Crystal	Case	Functional	Remark	Result
bare p(2×2) buckled-dimer (100) surface of silicon modified by adding 0.8 HCl per square nanometer	recoil ejection of Cl from the surface, kick along the outward normal to the Cl atom, which has 1 Cl-Si bond to the surface and is outermost, 1.18 nm² cell at 0 K	r2SCAN molecular dynamics	not checked against measurements	outward E<sub>kin</sub> of Cl after escape (estimate for 5.064 eV recoil) 0.15 eV; outward E<sub>kin</sub> of Cl after escape (estimate for 6.051 eV recoil) 1.36 eV
tungsten (110) (clean starting surface, added chlorine coverage 10.6 nm⁻²)	recoil ejection of Cl from the surface, kick along the outward normal to the Cl atom, which has 1 Cl-W bond to the surface and is outermost, 0.85 nm² cell at 0 K	r2SCAN molecular dynamics	not checked against measurements; the fragment may still share charge with the slab where its flight was stopped	outward E<sub>kin</sub> of Cl after escape (estimate for 3.765 eV recoil) 0.17 eV
initially bare TiN(100), then modified (N replaced by 3 Cl: 1.4 per nm²)	recoil ejection of Cl from the surface, kick along the outward normal to the Cl atom, which has 4 Cl-Ti bonds to the surface and lies 0.95 Å below the highest atom, 0.71 nm² cell at 0 K	r2SCAN molecular dynamics	not checked against measurements	outward E<sub>kin</sub> of Cl after escape (estimate for 5.047 eV recoil) 0.32 eV; outward E<sub>kin</sub> of Cl after escape (estimate for 6.718 eV recoil) 1.94 eV
copper (110) (clean starting surface, added chlorine coverage 2.8 nm⁻²)	recoil ejection of Cl from the surface, kick along the outward normal to the Cl atom, which has 2 Cl-Cu bonds to the surface and is outermost, 0.72 nm² cell at 0 K	r2SCAN molecular dynamics	not checked against measurements	outward E<sub>kin</sub> of Cl after escape (estimate for 4.061 eV recoil) 0.16 eV; outward E<sub>kin</sub> of Cl after escape (estimate for 5.519 eV recoil) 1.66 eV
hydroxylated monoclinic HfO2(-111), with 2.3 terminal OH and 2.3 bridging OH per nm², then modified (OH replaced by Cl: 0.8 per nm²)	recoil ejection of Cl from the surface, kick along the outward normal to the Cl atom, which has 3 Cl-Hf bonds to the surface and is outermost, 1.31 nm² cell at 0 K	r2SCAN molecular dynamics	not checked against measurements	outward E<sub>kin</sub> of Cl after escape (estimate for 6.601 eV recoil) 0.49 eV; outward E<sub>kin</sub> of Cl after escape (estimate for 8.008 eV recoil) 1.86 eV
β-Si3N4(0001) with 6.0 Cl and 6.0 NH per nm²	recoil ejection of Cl from the surface, kick along the outward normal to the Cl atom, which has 1 Cl-Si bond to the surface and is outermost, 1.50 nm² cell at 0 K	r2SCAN molecular dynamics	not checked against measurements	outward E<sub>kin</sub> of Cl after escape (estimate for 7.079 eV recoil) 1.63 eV
H-passivated Si<sub>0.5</sub>Ge<sub>0.5</sub>(100)-2×1 (one H on every dimer atom) after an uptake of 0.8 HCl/nm²	recoil ejection of Cl from the surface, kick along the outward normal to the Cl atom, which has 1 Cl-Si bond to the surface and is outermost, 1.22 nm² cell at 0 K	r2SCAN molecular dynamics	not checked against measurements	outward E<sub>kin</sub> of Cl after escape (estimate for 4.99 eV recoil) 0.15 eV; outward E<sub>kin</sub> of Cl after escape (estimate for 6.113 eV recoil) 1.48 eV